monoclinic HfZr₂MoC₄ [C2/m] | HSE12 | DOS within ~0.2 eV of E_F: 0.261 states/eV per atom
Ni3Sn [I4/mmm], (100) surface, 7.5 Å film | DFT-PBEsol | DOS within ~0.2 eV of E_F: 1.194 states/eV per atom
Ba2SrPd [Immm], (010) surface, 12.1 Å film | DFT-HSE06 | DOS within ~0.2 eV of E_F: 0.773 states/eV per atom
ScNbGe [I4/mmm] | DFT-PBEsol | DOS within ~0.2 eV of E_F: 1.037 states/eV per atom | single-crystal elastic constant C11: 147.6 GPa | single-crystal elastic constant C12: 147.6 GPa | single-crystal elastic constant C13: 64.88 GPa | single-crystal elastic constant C33: 241.8 GPa | single-crystal elastic constant C44: 66.03 GPa
tetragonal Ni₂AgSi (110) [P4/mmm], slab thickness = 9.7 Å | DFT-r2SCAN | DOS within ~0.2 eV of E_F: 0.377 states/eV per atom
tetragonal TiW₄ (110) [I4/m], slab thickness = 14.9 Å | DFT-PBEsol | DOS within ~0.2 eV of E_F: 0.750 states/eV per atom
tetragonal Ir₅CuAl₄ (110) [P4/mmm], slab thickness = 4.2 Å | DFT-r2SCAN | DOS within ~0.2 eV of E_F: 0.725 states/eV per atom
tetragonal SrMgHfPt₂ (100) [I4̄m2], slab thickness = 6.5 Å | TM | DOS within ~0.2 eV of E_F: 0.512 states/eV per atom
Sc4Ir3Ag [R-3m], (11-20) surface, 4.6 Å film | DFT-HSE06 (remark: doubtful) | DOS within ~0.2 eV of E_F: 0.461 states/eV per atom
orthorhombic MgTi₄N₅ [Immm] | EV93 | DOS within ~0.2 eV of E_F: 0.326 states/eV per atom
LaAu₃Al₃, (100) surface slab, about 9 Å thick, orientation given in the ordered crystal's axes, with gallium in place of the outermost aluminum | DFT-PBEsol | DOS within ~0.2 eV of E_F: 0.466 states/eV per atom
rhombohedral Ba₂Pd₆GaAs (112̄0) [R3̄m], slab thickness = 9.9 Å | vdW-DF3-opt2 | DOS within ~0.2 eV of E_F: 0.604 states/eV per atom